r²SCAN gives Co₅Ti₆W in Immm a DOS within ~0.4 eV of EF of 0.548 states/eV per atom, a spin polarization near the Fermi level of 53.48 % and a largest local spin magnetic moment μ_spin of 1.223 μ_B.

GGA-PBEsol predicts that GeTe₂Y₃ in C2/m has a DOS within ~0.4 eV of EF of 0.332 states/eV per atom, an arithmetic mean of the Voigt and Reuss shear moduli of 40.55 GPa, an isotropic Young's modulus in the Voigt–Reuss–Hill (VRH) scheme of 101.2 GPa, a polycrystalline Poisson's ratio ν (Hill average) of 0.248, a longitudinal sound speed in the polycrystalline material of 4.464 km s⁻¹ and a transverse acoustic velocity vT in polycrystalline form of 2.583 km s⁻¹.

GGA-PBEsol gives the point defect Zn(Pd) in As₂PdY in C2/m (1-in-8 replacement) a DOS within ~0.4 eV of EF of 0.569 states/eV per atom.

GGA-PBEsol gives the neutral point defect Ni(Al) (6-fold site) in Al₈Ni₆Zn in R-3 (60-atom supercell) a DOS within ~0.4 eV of EF of 0.401 states/eV per atom.

vdW-DF-cx predicts that C₅O₃Ti₈ in R-3m has a DOS within ~0.4 eV of EF of 0.357 states/eV per atom.

rVV10 predicts that the neutral point defect Ag(Mg) (next to 4 Ag, 3 Ga and 7 Mg) in Ag₂GaMg₆ in P-3m1 (36-atom supercell) has a DOS within ~0.4 eV of EF of 0.304 states/eV per atom.

r²SCAN+D3(BJ) gives SZr₂ in P-3m1 a DOS within ~0.4 eV of EF of 0.430 states/eV per atom.

HSE03 predicts that AlHf₅Pb₂ in I4/mcm has a DOS within ~0.4 eV of EF of 0.673 states/eV per atom.

GFN1-xTB (tight binding) gives a neutral S vacancy (site 2 of 8) in WMo2SnS8 in P3m1 (36-atom cell) (remark: doubtful: it relaxed to a cell whose proportions differ from the given one's by over 8%) a DOS within ~0.4 eV of EF of 0.110 states/eV per atom.

r²SCAN gives Zr substituting for Ga in Cr2GaC MAX phase in P63/mmc (25% Zr) a DOS within ~0.4 eV of EF of 0.824 states/eV per atom.

HSE gives hexagonal CW in P-6m2 a DOS within ~0.4 eV of EF of 0.094 states/eV per atom.

LDA predicts that the point defect In(Pd) in GeNiPd in P4/nmm (doped with 25% indium) has a DOS within ~0.4 eV of EF of 0.488 states/eV per atom.

HSE12s gives D019 WCo3 in P63/mmc a DOS within ~0.4 eV of EF of 0.400 states/eV per atom, a spin polarization near the Fermi level of -7.00 % and a largest local spin magnetic moment μ_spin of 2.423 μ_B.

LDA predicts that ZrTa3Al2C2 in P3m1 has a DOS within ~0.4 eV of EF of 0.330 states/eV per atom.

GGA-PBEsol gives Cs₂STe₂Tl₂ in P-1 a DOS within ~0.4 eV of EF of 0.283 states/eV per atom.

r²SCAN gives a neutral C interstitial in CaRhN in P42/mmc (24-atom cell) a DOS within ~0.4 eV of EF of 0.397 states/eV per atom.

BLYP predicts that MgAg5Zn2 in I4/mcm has a DOS within ~0.4 eV of EF of 0.268 states/eV per atom.

rev-vdW-DF2 gives CsCl-type RuSi in Pm-3m a DOS within ~0.4 eV of EF of 0.167 states/eV per atom.

SCAN+rVV10 gives Ga₄Ni₃Sr₃ in R3m (remark: doubtful: the average over energy may be far from the value at the Fermi level itself, and can even change the other way) a DOS within ~0.4 eV of EF of 0.464 states/eV per atom.

GGA-PBEsol predicts that a neutral Cu vacancy in Heusler HfCu2Al in Fm-3m (32-atom cell) has a DOS within ~0.4 eV of EF of 0.298 states/eV per atom.

BEEF-vdW predicts that the neutral point defect Va(V) (site 2 of 2) in MnO₈V₃ in C2 (24-atom supercell) (remark: not the ground state) has a DOS within ~0.4 eV of EF of 0.441 states/eV per atom, a spin polarization near the Fermi level of 40.24 %, a net magnetic moment of the simulation cell (spin only) of 6.7 μ_B and a largest local spin magnetic moment μ_spin of 2.369 μ_B.

HISS gives the neutral point defect v(Zr) in O₆ScSr₂Zr in P2₁/c (40-atom supercell) a DOS within ~0.4 eV of EF of 0.587 states/eV per atom.

HSE gives the point defect Si(Al) (site 2 of 2) in Al₄CN₃Zr₈ in P-3m1 (1-in-12 replacement) a DOS within ~0.4 eV of EF of 0.301 states/eV per atom.

mBEEF gives C₄Sc₂Ta₃ in C2/m a DOS within ~0.4 eV of EF of 0.292 states/eV per atom.

SOGGA predicts that Bi₂Cu₂O₄Te₂Y in I4/mmm has a DOS within ~0.4 eV of EF of 0.161 states/eV per atom.

r²SCAN predicts that the point defect Mo(W) (site 2 of 3) in C₆NbTa₂W₃ in Cm (1-in-6 replacement) has a DOS within ~0.4 eV of EF of 0.496 states/eV per atom.

r²SCAN gives the neutral point defect v(Ba) (3-fold site) in Au₄Ba₈Rh in R-3m (26-atom supercell) a DOS within ~0.4 eV of EF of 0.697 states/eV per atom.

mBEEF predicts that GaMg in Cmcm has a DOS within ~0.4 eV of EF of 0.288 states/eV per atom.

r²SCAN gives the point defect Si(C) in CMgTi₂ in R-3m (1-in-7 replacement) a DOS within ~0.4 eV of EF of 0.555 states/eV per atom.

TASK gives a neutral S-on-Mo antisite (site 1 of 2) in Ta2Mo2S3Se5 in P3m1 (36-atom cell) a DOS within ~0.4 eV of EF of 0.437 states/eV per atom.

r²SCAN gives the neutral point defect v(As) (next to 1 As, 1 Au and 2 Pt) in As₈AuPt₃ in R-3 (24-atom supercell) a DOS within ~0.4 eV of EF of 0.259 states/eV per atom.

TASK predicts that Bi substituting for Te (next to 3 Ir) in RhIr2Te6 in C2/m (4.17% Bi) has a DOS within ~0.4 eV of EF of 0.248 states/eV per atom.